Crystal  Case  Theory  Al–P distance for the bond formed in the reaction, in the product [angstrom]  C–In distance for the bond formed in the reaction, in the product [angstrom]
bare InP(110)  reaction AlMe3 → AlMe2* + Me* (dissociative adsorption), 1.47 nm² cell  r2SCAN+rVV10  2.32  2.17